{"compound": "monoclinic ScSeS(001)", "space_group": "#12", "system": "5.0 Å thick", "method": "HSE06", "electron affinity [eV]": 3.6}